Task: estimate the rev-vdW-DF2 result for AlInSe$_{5}$ (Cc, #9).
Answer: formation energy referenced to the Cc phases of In$_{2}$Se$_{5}$ and Al$_{2}$Se$_{5}$ 7.114 meV per atom